{"compound": "CO adsorbed on bare Ge(111), with adatoms and rest atoms (2×2)", "system": "coverage 0.60 per nm², reacted: its C on 2 Ge, inserted into a surface bond, and in the surface 1 Ge-Ge bond opened", "method": "RPBE-D3//r2SCAN+rVV10", "remark": "the same calculation in r2SCAN+rVV10 missed its lab check; other products may be lower", "reactive adsorption energy relative to the gas-phase molecule (negative = exothermic) [eV]": -0.17}
{"compound": "acetylacetone (enol) adsorbed on bare monoclinic ZrO2(001)", "system": "coverage 0.93 per nm², reacted: split into C5H7O2 (on Zr) and H (on O), 1 O-H bond opened", "method": "rev-vdW-DF2//r2SCAN+rVV10", "remark": "the surface is metastable, as it has a lower form; other products may be lower", "reactive adsorption energy relative to the gas-phase molecule (negative = exothermic) [eV]": -3.42}
{"compound": "AsH3 adsorbed on the bare (111) facet of Ni", "system": "coverage 1.20 per nm², reacted: split into As (on Ni) and 3 × H (on Ni), 3 As-H bonds opened", "method": "r2SCAN+rVV10", "remark": "this method missed its lab check; other products may be lower", "reactive adsorption energy relative to the gas-phase molecule (negative = exothermic) [eV]": -3.69}
{"compound": "SiH3(NMe2) adsorbed on bare diamond(100), with symmetric dimers (2×1)", "system": "coverage 0.99 per nm², reacted: split into SiH2 (on C), H (on C) and C2H6N (on C), 1 Si-H and 1 Si-N bonds opened", "method": "HSE06-D3//r2SCAN+rVV10", "remark": "the same calculation in r2SCAN+rVV10 missed its lab check; other products may be lower", "reactive adsorption energy relative to the gas-phase molecule (negative = exothermic) [eV]": -5.24}
{"compound": "trisilylamine adsorbed on chlorinated rutile TiO2(110), with 2.6 terminal Cl and 2.6 bridging Cl per nm²", "system": "coverage 0.87 per nm², reacted: split into Si2NH7 (unbound) and SiH2Cl (with Cl from the surface, on O), 1 Si-N and 1 Si-H bonds opened and 1 N-H bond formed", "method": "r2SCAN+rVV10", "remark": "not checked against measurements; electrons probably enter the slab's conduction band, so it's sensitive to the cell and method; depends on the slab's thickness; other products may be lower", "reactive adsorption energy relative to the gas-phase molecule (negative = exothermic) [eV]": -2.01}
{"compound": "Sn(NMe2)4 adsorbed on bare TiN(111), ending in Ti", "system": "coverage 1.08 per nm², reacted: split into SnC6H16N3 (on Ti), C2H6N (on Ti) and 2 × H (on Ti), 1 Sn-N and 2 C-H bonds opened", "method": "r2SCAN+rVV10", "remark": "this method missed its lab check; the slab's magnetism is unchecked; the slab's magnetism is probably much exaggerated", "reactive adsorption energy relative to the gas-phase molecule (negative = exothermic) [eV]": -10.75}
{"compound": "BCl3 adsorption on clean P4_2/mnm GeO2(110)", "system": "coverage 0.93 per nm², reacted: split into BCl2 (on O) and Cl (on Ge), 1 B-Cl bond opened", "method": "HSE06-D3//r2SCAN+rVV10", "remark": "not checked against measurements; depends on the slab's thickness; other products may be lower", "reactive adsorption energy relative to the gas-phase molecule (negative = exothermic) [eV]": -2.09}
{"compound": "CF adsorbed on bare monoclinic HfO2(-111)", "system": "coverage 0.76 per nm², reacted: split into C (on Hf and O) and F (on Hf), 1 C-F bond opened", "method": "rev-vdW-DF2//r2SCAN+rVV10", "remark": "not checked against measurements; other products may be lower", "reactive adsorption energy relative to the gas-phase molecule (negative = exothermic) [eV]": -3.78}
{"compound": "GaEt3 adsorbed on bare rutile SnO2(110)", "system": "coverage 0.78 per nm², reacted: split into GaC4H10 (on O) and C2H5 (on O), 1 Ga-C bond opened", "method": "RPBE-D3//r2SCAN+rVV10", "remark": "not checked against measurements; electrons probably enter the slab's conduction band, so it's sensitive to the cell and method; depends on the slab's thickness; other products may be lower", "reactive adsorption energy relative to the gas-phase molecule (negative = exothermic) [eV]": -3.32}
{"compound": "NH2 adsorbate on chlorinated α-Al2O3(0001) with σ(terminal Cl) = 5.1 nm⁻² and σ(bridging OH) = 5.1 nm⁻²", "system": "coverage 0.73 per nm², reacted: NH3 (with H from the surface, unbound)", "method": "r2SCAN+rVV10", "remark": "not checked against measurements; other products may be lower", "reactive adsorption energy relative to the gas-phase molecule (negative = exothermic) [eV]": -1.59}
{"compound": "CF2 adsorbed on Si(111) with monolayer OH termination of the top Si atoms", "system": "coverage 0.87 per nm², reacted: its C on 2 Si, inserted into a surface bond, and in the surface 1 Si-Si bond opened", "method": "r2SCAN+rVV10", "remark": "not checked against measurements; an idealized termination; other products may be lower", "reactive adsorption energy relative to the gas-phase molecule (negative = exothermic) [eV]": -1.69}
{"compound": "Cl2 on clean β-Si3N4(0001)", "system": "coverage 0.67 per nm², reacted: split into 2 × Cl (on Si), 1 Cl-Cl bond opened", "method": "rev-vdW-DF2//r2SCAN+rVV10", "remark": "not checked against measurements; the surface is metastable, as it has a lower form; other products may be lower", "reactive adsorption energy relative to the gas-phase molecule (negative = exothermic) [eV]": -3.64}
{"compound": "SiH3(NiPr2)-adsorbed hydroxylated bixbyite In2O3 (111) surface, 3.4 bridging OH groups/nm²", "system": "coverage 0.56 per nm², reacted: split into SiH2 (on O) and C6H15N (unbound), 1 Si-H and 1 Si-N bonds opened and 1 N-H bond formed", "method": "rev-vdW-DF2//r2SCAN+rVV10", "remark": "not checked against measurements; electrons probably enter the slab's conduction band, so it's sensitive to the cell and method; other products may be lower", "reactive adsorption energy relative to the gas-phase molecule (negative = exothermic) [eV]": -2.34}
{"compound": "atomic N adsorbed on hydroxylated MgO(111), with 13.1 bridging OH per nm²", "system": "coverage 1.09 per nm², reacted: NH (with H from the surface, on O)", "method": "rev-vdW-DF2//r2SCAN+rVV10", "remark": "not checked against measurements; other products may be lower", "reactive adsorption energy relative to the gas-phase molecule (negative = exothermic) [eV]": -2.45}
{"compound": "Ta(NMe2)5 adsorbed on hydroxylated wurtzite ZnO(10-10), with 3.0 terminal OH, 3.0 bridging OH and 3.0 H2O per nm²", "system": "coverage 0.75 per nm², reacted: TaC10H31N5 (with H from the surface, on O)", "method": "HSE06-D3//r2SCAN+rVV10", "remark": "not checked against measurements; other products may be lower", "reactive adsorption energy relative to the gas-phase molecule (negative = exothermic) [eV]": -1.94}